Calculated properties

With HISS, we obtain for a vacancy of Hf in HfO2 (space group Pca21) (net spin 0 μB at charge -2 and 1 μB at charge -3, in a metastable form at charge -3) (remark: one charge is never the lowest (negative U); this method missed its lab check) a trap level Et − Ev (−2/−3) of 2.68 eV and a trap depth Ec − Et (−2/−3) of 4.29 eV.